Computed values

compound & space group & method & remark & energy of mixing from MgSc2In3 and CaSc2In3 in the Cmmm structure [meV/atom] \\
\hline
CaIn$_6$MgSc$_4$ & C2/m, monoclinic & optB88-vdW & doubtful: it includes the strain energy of another functional's geometry & 13.65 \\